Simulation summary

Formula  Theory  Remark  Result
gas-phase reaction Se(nPr)2 → SeH(nPr) + propene  PBE0-D3(BJ)  -  absolute value of the TS imaginary frequency 1818 1/cm; RTS(C-H) for bond breaking 1.304 Å; RTS(Se-C) for bond breaking 2.772 Å; forming Se-H bond length in the transition state 1.906 Å
reaction Al(CH3CH(CH2)CH3)2* + Ti(N(CH3)2)2Cl2* → Al(CH3CH(CH2)CH3)2Cl* + Ti(N(CH3)2)2Cl* on Al-terminated γ-TiAl(110)  rev-vdW-DF2  this method puts whole depositions too far uphill  reaction energy relative to isolated adsorbed species, without coadsorbate interactions 0.10 eV